Crystal	Symmetry	System	Functional	Work function [eV]
(001)-oriented Y<sub>3</sub>ZnN surface	Pnma	-	r²SCAN	2.55
(11-20)-oriented FeCo<sub>3</sub>Al<sub>2</sub> surface	P-3m1	-	r²SCAN	4.84
ThWB4	Cmmm	(010) surface	r²SCAN	3.06
(110)-oriented D03 Fe<sub>3</sub>Ga surface	-	-	r²SCAN	4.73